Crystal  Space group  Case  Functional  Result  lab value
gray tin (Sn)  -  (001) in-plane biaxial strain of -1%  DFT-r2SCAN  density 5.626 g/cm³; mean distance to the nearest neighbour 2.834 Å; shortest distance from Sn to its first shell of neighbours 2.834 Å; longest distance from Sn to its first shell of neighbours 2.834 Å; strain normal to the (001) plane 0.933 %  unstrained Sn (α, Fd-3m): density 5.76 g/cm³ (293 K)
TiNb3C4  Pm-3m  -  DFT-PBE  density of states within about 0.4 eV of the Fermi level 0.335 states/eV per atom  -
AlB2-type NbB2  -  -  PET-MAD-S 1.6 (machine-learned potential)  shear modulus (Hill average) 161.5 GPa; Young's modulus (Hill average) 381.0 GPa; elastic constant C11 430.4 GPa; elastic constant C12 72.87 GPa; elastic constant C13 127.6 GPa; elastic constant C33 282.4 GPa  Young's modulus 630 GPa
HfB  Fm-3m, cubic  keeping the HfC lattice  DFT-PBEsol  density of states within about 0.2 eV of the Fermi level 0.479 states/eV per atom; mean Fermi velocity 7.394 10⁵ m/s  -